Calculated properties

crystal & symmetry & case & functional & remark & E_f [eV] \\
\hline
Ba2Ag4SnGe3 & P-4m2 & neutral Ag-site vacancy (V_{Ag}) (site 2 of 3), vs. pure elements, 40 atoms/cell & PBEsol & - & 1.20 \\
MnIrCoAl & F-43m & neutral Ir-site vacancy (V_{Ir}), vs. pure elements, 32 atoms/cell & HSE06 & doubtful: it includes the strain energy of another functional's geometry & 2.32 \\
ScPd14Zn & P4/mmm & neutral Pd-site vacancy (V_{Pd}) (site 3 of 5), vs. pure elements, 32 atoms/cell & MS-PBEl & doubtful: it includes the strain energy of another functional's geometry & 1.61 \\
Ti3SiO8 & Cm & neutral O-site vacancy (V_{O}) (site 3 of 8), vs. pure elements, 36 atoms/cell & MACE-MPA-0 (machine-learned potential) & - & 4.74 \\
InGa5P6 & R3 & neutral P-site vacancy (V_{P}) (site 1 of 4), vs. pure elements, 24 atoms/cell & PBEsol & - & 2.80 \\
half-Heusler NbIrGe & F-43m & neutral Ge vacancy, 48-atom cell, from the pure elements & HSE06 & doubtful: it includes the strain energy of another functional's geometry & 5.65 \\
MgPt5Ga & P4/mmm & neutral B at an interstitial site (B_{i}), vs. pure elements, 28 atoms/cell & r2SCAN+SOC & - & -0.65 \\
CoAl2 & P4/mmm & neutral Co-site vacancy (V_{Co}), Al-rich environment, 24 atoms per supercell & MACE-MPA-0 (machine-learned potential) & - & 0.53 \\
La3Cu4Zn7 & C2/m & neutral La-site vacancy (V_{La}) (site 1 of 2), vs. pure elements, 28 atoms/cell & MACE-MPA-0 (machine-learned potential) & - & 2.45 \\
In4Al3P4As3 & P1 & neutral antisite P on the Al sublattice (P_{Al}) (next to 4 P), vs. pure elements, 28 atoms/cell & rev-vdW-DF2 & doubtful: it includes the strain energy of another functional's geometry & 2.99 \\
Pd6AgBi & P4/mmm & neutral Ag interstitial, 32-atom cell, from the pure elements & PET-OMat-S (machine-learned potential) & - & 3.46 \\
Ga3AlN4 & R3m & neutral antisite Al on the Ga sublattice (Al_{Ga}) (site 2 of 3), vs. pure elements, 32 atoms/cell & r2SCAN & - & -1.93 \\